Q: What does DFT-PBEsol give for orthorhombic La₂PdPt in Amm2, orthorhombic?
A: The density of states within about 0.2 eV of the Fermi level is 0.733 states/eV per atom, the mean Fermi velocity is 5.044 10⁵ m/s, the shear modulus (Hill average) is 21.69 GPa, the Young's modulus (Hill average) is 59.93 GPa, the Drude plasma energy (mean over directions) is 4.950 eV and the resistivity times mean free path, ρλ (mean over directions) is 11.78 10⁻¹⁶ Ω m².

Task: estimate the r2SCAN+SOC result for cubic TiMoNbIr in F4̄3m, cubic (on the lattice of TiTaNbIr).
Answer: density of states within about 0.2 eV of the Fermi level 0.554 states/eV per atom and mean Fermi velocity 2.547 10⁵ m/s

Task: estimate the vdW-DF-cx result for hexagonal SrAuSb in P6̄m2, hexagonal.
Answer: density of states within about 0.2 eV of the Fermi level 0.197 states/eV per atom

Task: estimate the r2SCAN+rVV10 result for trigonal Hf₂ZrSe₄Te₂ in P3m1, trigonal (at 1 GPa).
Answer: density of states within about 0.2 eV of the Fermi level 0.157 states/eV per atom

Task: estimate the rVV10 result for trigonal Pt₂S₃Te in P3m1, trigonal (+1.5% biaxial strain in the (0001) plane).
Answer: density of states within about 0.2 eV of the Fermi level 0.266 states/eV per atom, energy relative to the unstrained cell 4.406 meV/atom and mean in-plane stress, positive in tension 2.257 GPa

Q: What does HISS give for rhombohedral Ru₂CoCu in R3̄m, rhombohedral?
A: The density of states within about 0.2 eV of the Fermi level is 0.412 states/eV per atom, the spin polarisation near the Fermi level is -31.16 % and the largest spin moment on one atom is 2.094 μB.

Q: What does r2SCAN+rVV10 give for trigonal Zr₂Se₃Te in P3m1, trigonal (on the lattice of Pt2Se3Te)?
A: The density of states within about 0.2 eV of the Fermi level is 0.191 states/eV per atom.

Q: What does DFT-HSE06 give for TiRhAl6 in P4/mmm?
A: The density of states within about 0.2 eV of the Fermi level is 0.207 states/eV per atom, the shear modulus (Hill average) is 75.82 GPa, the Young's modulus (Hill average) is 190.4 GPa, the elastic constant C11 is 215.7 GPa, the elastic constant C12 is 73.74 GPa and the elastic constant C13 is 98.35 GPa.